According to r2SCAN, C at the bcc W Σ3(110) twist grain boundary (one solute atom per 0.85 nm²) (remark: only its sign was checked against measurements) has a Rice-Wang change in the work of separation per solute atom (negative if embrittling) (solute left where the cleavage finds it) of -0.76 eV and a change in the work of separation per area (solute left where the cleavage finds it) of -0.14 J/m².
At the PBEsol level, B at the Ir(111)/TaN(0001) coincidence interface with N-terminated WC-type TaN (one solute atom per 1.02 nm², matched at 16:13 surface cells, rotated by 13.9°, TaN strained by 2.7% and 2.7%) (remark: the same calculation in r2SCAN missed its lab check; an idealized interface, with no sites tried inside the TaN; the fracture surfaces are metastable) shows a Rice-Wang change in the work of separation per solute atom (negative if embrittling) (solute on the TaN fracture surface) of -0.59 eV.
At the r2SCAN level, Sc at a Σ = 7 (321)[-111] symmetric tilt boundary in BCC Mo (one solute atom per 0.93 nm²) (remark: only its sign was checked against measurements) shows a Rice-Wang change in the work of separation per solute atom (negative if embrittling) (solute at its most stable site on either fracture surface) of -0.51 eV and a change in the work of separation per area (solute at its most stable site on either fracture surface) of -0.09 J/m².
According to RPBE, P on the Al site at the coincidence interface between RuAl(110) and N-terminated TiN(111) (one solute atom per 1.64 nm², matched at 13:21 surface cells, rotated by 11.3°, TiN strained by 1.7% and -1.2%) (remark: the same calculation in r2SCAN missed its lab check; an idealized interface, with no sites tried inside the TiN) has a Rice-Wang change in the work of separation per solute atom (negative if embrittling) (solute on the RuAl fracture surface) of -0.65 eV.